First-principles data

| crystal | symmetry | case | theory | remark | result |
|---|---|---|---|---|---|
| rutile TiO2 | P42/mnm, no. 136 | substitutional Co impurity at the Ti site, charge -2, spin 3/2, about D2h symmetry, nucleus: O with 3 Ti at 1.95 to 1.97 Å, 4.53 Å from the atom with the most spin, mean of 2 alike | DD-PBE0 on HSE06 geometries | - | Fermi contact hyperfine coupling a_iso of ¹⁷O -0.21 MHz; uniaxial hyperfine constant b of the oxygen-17 nucleus (A∥ = a + 2b) -0.20 MHz; e²qQ/h for ¹⁷O 1.34 MHz; net spin within the atom's Voronoi cell 0.002 electrons |
| monoclinic HfO2 | P21/c, no. 14 | substitutional Al impurity at the Hf site paired with interstitial Li, charge +1, spin 1/2, about C1 symmetry, nucleus: O with 3 Hf at 2.09 to 2.17 Å and 1 O at 2.17 Å, 2.17 Å from the atom with the most spin | PBEsol on HSE06 geometries | - | Fermi contact hyperfine coupling a_iso of ¹⁷O -48.9 MHz; uniaxial hyperfine constant b of the oxygen-17 nucleus (A∥ = a + 2b) -65.5 MHz; e²qQ/h for ¹⁷O -5.46 MHz; net spin within the atom's Voronoi cell 0.411 electrons |
| zircon-type HfSiO4 | - | substitutional Al impurity at the Si site paired with a substitutional La impurity at the Hf site, charge -1, spin 1/2, about C1 symmetry, nucleus: O with 1 Si at 1.64 Å and 2 Hf at 2.13 to 2.27 Å, 2.59 Å from the atom with the most spin | PBEsol on HSE06 geometries | - | Fermi contact hyperfine coupling a_iso of ¹⁷O -10.3 MHz; uniaxial hyperfine constant b of the oxygen-17 nucleus (A∥ = a + 2b) -4.37 MHz; e²qQ/h for ¹⁷O 3.04 MHz; net spin within the atom's Voronoi cell 0.026 electrons |
| hexagonal La2O3 | - | substitutional Y impurity at the La site paired with interstitial H, charge 0, spin 1/2, about Cs symmetry, nucleus: O with 4 La at 2.36 to 2.44 Å and 1 H at 2.45 Å, 2.45 Å from the atom with the most spin, mean of 2 alike | DD-PBE0 on HSE06 geometries | this charge is never the stable one | Fermi contact hyperfine coupling a_iso of ¹⁷O -11.6 MHz; uniaxial hyperfine constant b of the oxygen-17 nucleus (A∥ = a + 2b) -10.4 MHz; e²qQ/h for ¹⁷O -0.48 MHz; net spin within the atom's Voronoi cell 0.058 electrons |
| α-Al2O3 | R-3c, no. 167 | substitutional C impurity at the Al site paired with a substitutional Mg impurity at the Al site, charge -1, spin 1/2, about C1 symmetry, nucleus: O with 1 C at 1.41 Å and 3 Al at 1.95 to 2.13 Å, 1.41 Å from the atom with the most spin | DD-PBE0 on HSE06 geometries | - | Fermi contact hyperfine coupling a_iso of ¹⁷O -34.0 MHz; uniaxial hyperfine constant b of the oxygen-17 nucleus (A∥ = a + 2b) -10.8 MHz; e²qQ/h for ¹⁷O -8.92 MHz; net spin within the atom's Voronoi cell 0.053 electrons |
| monoclinic ZrO2 | - | substitutional C impurity at the O site paired with a substitutional C impurity at the O site, charge -1, spin 1/2, on the O site with 4 Zr at a mean 2.21 Å and the O site with 3 Zr at a mean 2.09 Å, about C1 symmetry, nucleus: O with 3 Zr at 2.06 to 2.13 Å, 4.9 Å from the atom with the most spin | PBEsol on HSE06 geometries | this charge is never the stable one | Fermi contact hyperfine coupling a_iso of ¹⁷O -5.78 MHz; uniaxial hyperfine constant b of the oxygen-17 nucleus (A∥ = a + 2b) -0.85 MHz; e²qQ/h for ¹⁷O -0.89 MHz; net spin within the atom's Voronoi cell 0.006 electrons |
| cubic Y2O3 | - | oxygen–yttrium divacancy, charge -2, spin 1/2, on the Y site with 6 O at a mean 2.28 Å, about C1 symmetry, nucleus: O with 4 Y at 2.28 to 2.30 Å, 4.58 Å from the atom with the most spin | r2SCAN on HSE06 geometries | in a test radical the isotropic part was over 25% off the all-electron value | Fermi contact hyperfine coupling a_iso of ¹⁷O -12.1 MHz; uniaxial hyperfine constant b of the oxygen-17 nucleus (A∥ = a + 2b) -2.03 MHz |
| AlN | - | substitutional O impurity at the N site paired with a substitutional Zr impurity at the Al site, charge +1, spin 1/2, about Cs symmetry, nucleus: O with 3 Al at 1.88 to 1.92 Å and 1 Zr at 2.20 Å, part of the defect, 2.2 Å from the atom with the most spin | DD-PBE0 on HSE06 geometries | - | Fermi contact hyperfine coupling a_iso of ¹⁷O -6.31 MHz; uniaxial hyperfine constant b of the oxygen-17 nucleus (A∥ = a + 2b) -5.96 MHz; e²qQ/h for ¹⁷O 1.63 MHz; net spin within the atom's Voronoi cell 0.066 electrons |
| alpha-quartz SiO2 | P3221, no. 154 | substitutional Tc impurity at the Si site, charge -1, spin 2, about C2 symmetry, nucleus: O with 2 Si at 1.60 to 1.61 Å, 3.98 Å from the atom with the most spin, mean of 2 alike | HSE06 | - | Fermi contact hyperfine coupling a_iso of ¹⁷O -0.72 MHz; uniaxial hyperfine constant b of the oxygen-17 nucleus (A∥ = a + 2b) -0.23 MHz; e²qQ/h for ¹⁷O -5.29 MHz; quadrupole asymmetry parameter 0.32; net spin within the atom's Voronoi cell 0.003 electrons; PAW-sphere p spin population of the atom 0.002 electrons |
| MgO | - | substitutional Ag impurity at the Mg site, charge +2, spin 1/2, about D4h symmetry, nucleus: O with 5 Mg at 2.11 to 2.13 Å and 1 Ag at 2.17 Å, 2.17 Å from the atom with the most spin, mean of 2 alike | PBEsol on HSE06 geometries | - | Fermi contact hyperfine coupling a_iso of ¹⁷O -42.0 MHz; uniaxial hyperfine constant b of the oxygen-17 nucleus (A∥ = a + 2b) -36.0 MHz; e²qQ/h for ¹⁷O -4.81 MHz; net spin within the atom's Voronoi cell 0.225 electrons |
| 4H-SiC | - | substitutional Sc impurity at the Si site paired with interstitial O, 4H polytype, charge +1, spin 1, on the quasi-cubic site of Si, about C1 symmetry, nucleus: O with 1 C at 1.37 Å, 1 Si at 1.68 Å and 1 Sc at 2.03 Å, part of the defect, 1.37 Å from the atom with the most spin | PBEsol on HSE06 geometries | the ground state is unsure | Fermi contact hyperfine coupling a_iso of ¹⁷O -2.81 MHz; uniaxial hyperfine constant b of the oxygen-17 nucleus (A∥ = a + 2b) -4.97 MHz; e²qQ/h for ¹⁷O 7.90 MHz; net spin within the atom's Voronoi cell 0.094 electrons |
| C | Fd-3m | Mg on C's site next to O on C's site, charge 0, spin 1, about Cs symmetry, nucleus: O with 2 C at 1.42 Å and 1 Mg at 1.73 Å, part of the defect, 2.08 Å from the atom with the most spin | r2SCAN on HSE06 geometries | the ground state is unsure; in a test radical the isotropic part was over 25% off the all-electron value | Fermi contact hyperfine coupling a_iso of ¹⁷O -90.0 MHz; uniaxial hyperfine constant b of the oxygen-17 nucleus (A∥ = a + 2b) -7.44 MHz |
| InP | - | substitutional N impurity at the P site paired with a substitutional O impurity at the P site, charge 0, spin 1/2, about Cs symmetry, nucleus: O with 3 In at 2.19 to 2.20 Å, part of the defect, 3.15 Å from the atom with the most spin | r2SCAN on HSE06 geometries | in a test radical the isotropic part was over 25% off the all-electron value | Fermi contact hyperfine coupling a_iso of ¹⁷O -99.4 MHz; uniaxial hyperfine constant b of the oxygen-17 nucleus (A∥ = a + 2b) -5.61 MHz |
| rutile SnO2 | P42/mnm | Au on Sn's site, charge -1, spin 1, about D2h symmetry, nucleus: O with 2 Sn at 2.02 Å and 1 Au at 2.16 Å, 2.16 Å from the atom with the most spin, mean of 4 alike | HSE06 | the ground state is unsure | Fermi contact hyperfine coupling a_iso of ¹⁷O -48.3 MHz; uniaxial hyperfine constant b of the oxygen-17 nucleus (A∥ = a + 2b) -12.9 MHz; e²qQ/h for ¹⁷O 7.59 MHz; quadrupole asymmetry parameter 0.17; net spin within the atom's Voronoi cell 0.153 electrons; integrated s spin density inside the atomic PAW sphere 0.012 electrons |
| HfZrO4 | Pc, no. 7 | substitutional F impurity at the O site paired with a substitutional Sr impurity at the Hf site, polar orthorhombic phase, Hf and Zr in alternate (001) planes, charge 0, spin 1/2, on the O site with 2 Hf and 1 Zr at a mean 2.11 Å, about C1 symmetry, nucleus: O with 2 Hf at 2.12 to 2.19 Å, 1 O at 2.26 Å and 1 Zr at 2.26 Å, with the most spin | HSE06 | this charge is never the stable one; the defect's images may have set the spin's place | Fermi contact hyperfine coupling a_iso of ¹⁷O -60.0 MHz; uniaxial hyperfine constant b of the oxygen-17 nucleus (A∥ = a + 2b) -81.8 MHz; e²qQ/h for ¹⁷O -7.59 MHz; quadrupole asymmetry parameter 0.06; net spin within the atom's Voronoi cell 0.509 electrons; integrated s spin density inside the atomic PAW sphere 0.011 electrons |
| zircon (ZrSiO4) | - | oxygen–silicon divacancy, charge -1, spin 1/2, about C1 symmetry, nucleus: O with 2 Zr at 1.92 to 2.00 Å, 2.6 Å from the atom with the most spin | DD-PBE0 on HSE06 geometries | this charge is never the stable one | Fermi contact hyperfine coupling a_iso of ¹⁷O -9.20 MHz; uniaxial hyperfine constant b of the oxygen-17 nucleus (A∥ = a + 2b) -3.61 MHz; e²qQ/h for ¹⁷O 1.72 MHz; net spin within the atom's Voronoi cell 0.018 electrons |
| ZnO | - | substitutional N impurity at the O site paired with a substitutional Na impurity at the Zn site, charge -1, spin 1/2, about C3v symmetry, nucleus: O with 3 Zn at 1.91 to 1.92 Å and 1 Na at 2.17 Å, 3.6 Å from the atom with the most spin, mean of 3 alike | DD-PBE0 on HSE06 geometries | - | Fermi contact hyperfine coupling a_iso of ¹⁷O -0.66 MHz; uniaxial hyperfine constant b of the oxygen-17 nucleus (A∥ = a + 2b) -0.83 MHz; e²qQ/h for ¹⁷O 3.93 MHz; net spin within the atom's Voronoi cell 0.003 electrons |
| antiferrodistortive SrTiO3 | - | substitutional Cr impurity at the Ti site, charge -1, spin 3/2, about C1 symmetry, nucleus: O with 1 Ti at 1.87 Å, 1 Cr at 1.98 Å and 3 Sr at 2.67 to 2.76 Å, 1.98 Å from the atom with the most spin, mean of 3 alike | DD-PBE0 on HSE06 geometries | some of the distortion may be the host's own; its structure isn't quite that of the measured centre | Fermi contact hyperfine coupling a_iso of ¹⁷O 2.95 MHz; uniaxial hyperfine constant b of the oxygen-17 nucleus (A∥ = a + 2b) 0.74 MHz; e²qQ/h for ¹⁷O -1.77 MHz; net spin within the atom's Voronoi cell 0.020 electrons |
| monoclinic Ga2O3 | - | interstitial C, charge +1, spin 1/2, about C1 symmetry, nucleus: O with 1 C at 1.34 Å and 2 Ga at 1.93 to 2.05 Å, 1.34 Å from the atom with the most spin | PBEsol on HSE06 geometries | this charge is never the stable one | Fermi contact hyperfine coupling a_iso of ¹⁷O -1.55 MHz; uniaxial hyperfine constant b of the oxygen-17 nucleus (A∥ = a + 2b) -13.1 MHz; net spin within the atom's Voronoi cell 0.077 electrons |
| argutite (GeO2) | - | substitutional Y impurity at the Ge site, charge 0, spin 1/2, about Cs symmetry, nucleus: O with 3 Ge at 1.87 to 1.92 Å, 2.52 Å from the atom with the most spin, mean of 2 alike | DD-PBE0 on HSE06 geometries | - | Fermi contact hyperfine coupling a_iso of ¹⁷O -3.90 MHz; uniaxial hyperfine constant b of the oxygen-17 nucleus (A∥ = a + 2b) -6.90 MHz; e²qQ/h for ¹⁷O 7.42 MHz; net spin within the atom's Voronoi cell 0.035 electrons |